DFT results

Formula & Case & Functional & Remark & Result \\
\hline
surface dissociation step Al(CH$_3$)$_2$Cl$_2$* + * → Al(CH$_3$)$_2$Cl* + Cl* on Al/Sc-terminated Al$_3$Sc(111) & - & harmonic transition-state theory on RPBE//rev-vdW-DF2 & - & log10 of the forward rate coefficient in s⁻¹ at 200 °C 10.5; log10 of the forward rate coefficient in s⁻¹ at 300 °C 10.8; log10 of the forward rate coefficient in s⁻¹ at 400 °C 11.1; 300 °C reverse rate constant per site at unit coverages, log10(k/s⁻¹) 8.8 \\
one Re atom on freestanding single-layer h-BN with an isolated N monovacancy & - & HSE06+rVV10 on r2SCAN+rVV10 geometries & the same calculation in r2SCAN+rVV10 missed its lab check & relative energy of the deepest site (zero: adatom on pristine sheet) -5.12 eV; saddle-point energy for permeation through the sheet, relative to an adatom on the pristine sheet -1.26 eV \\
cubic diamond (C) & Vac$_\text{C}$-N$_\text{C}$ complex, charge -1, spin 1, about C3v symmetry, nucleus: C with 3 C at 1.49 to 1.50 Å, with the most spin, mean of 3 alike & HSE06 hybrid DFT & - & smallest-magnitude principal component of the carbon-13 HFC tensor 109 MHz; principal ¹³C hyperfine coupling constant of intermediate magnitude 109 MHz; ¹³C hyperfine tensor eigenvalue with the largest absolute value 193 MHz; core-polarization contribution to the ¹³C isotropic hyperfine coupling constant -30.8 MHz \\
low-density amorphous structure of InGaZnO$_4$ at 5.24 grams per cubic centimetre & H atom (of a hydroxyl; nearest O at 0.988 and 1.91 Å; its O has Zn at 2.01 Å (which has 4 O), Zn at 2.10 Å (4 O), Zn at 2.19 Å (4 O)) at interstitial H (charge -1; as a hydroxyl; nearest metals Zn at 2.4 Å, Zn at 2.5 Å, Zn at 2.6 Å, In at 3.1 Å and Ga at 3.3 Å) & r2SCAN meta-GGA & such values missed their lab check, which had only other elements; a learned potential made the glass; metals trap two of the electrons, and in HSE06 such forms are almost never as stable as charge +1; includes a lasting rearrangement of the glass & ²H quadrupolar coupling constant (C_Q) 0.229 MHz; quadrupole asymmetry parameter η 0.06 \\
non-crystalline SiO$_2$ carrying 4.1 Si-CH$_3$ terminations per nm² of surface & reacted ClF3 (split into ClF (with no bond to the surface), CH3F (with CH3 from the slab, with no bond to the surface) and F (on Si)), surface coverage 0.69 nm⁻² & r2SCAN on r2SCAN+rVV10 geometries & one small patch, and a learned potential made the glass; other products may be lower & vacuum level with the adsorbate relative to that of the adsorbate-free surface 0.40 eV \\
C at the Σ13 (431)[-111] symmetric tilt grain boundary in bcc Mo & interstitial, 3.95 solute atoms per nm² & r2SCAN meta-GGA & the solute changed the boundary's structure & minimum C–Mo separation 2.17 Å; smallest distance between two C atoms 2.73 Å; q$_{Bader}$(C solute) -1.38 e; GB expansion along the plane normal, referenced to the clean GB 0.05 Å \\
single gas-phase pair of neutral Ne and S atoms & head-on approach along the lowest potential curve found, at the stated c.m. energy & scalar-relativistic ωB97M-V & not checked against measurements & classical turning point at 1000 eV 0.3582 Å; classical turning point at 3000 eV 0.2201 Å \\
amorphous HfO$_2$ with 6.7 OH/nm² & reaction O-H* + HfCl4 → O-HfCl3* + HCl at a full inhibitor layer of butylphosphonic acid (bound by BuPO3H2 + OH* → PC4H10O3* + H2O; 3.3 per nm²), less one molecule per cell,, 1.19 nm² supercell, gas pressure 10 Pa & transition-state theory on optB88-vdW//r2SCAN+rVV10 & not checked against measurements; an unconfirmed saddle; one patch of a glass that a learned potential made; with estimated vibrations & Arrhenius activation energy for reaction from the adsorbed state (250 °C) 0.29 eV; log10 of the forward rate constant from the adsorbed state (s⁻¹) at 250 °C 10.3; log10 of the reactive sticking probability at 250 °C 0.0 \\